Ru (space group P63/mmc), tellurium on the ruthenium sublattice at the γ_us configuration for (10-10) slip by 1/3[-12-10] | r2SCAN (remark: not checked against measurements) | segregation energy (on the site nearest the fault plane, negative if bound): -0.930 eV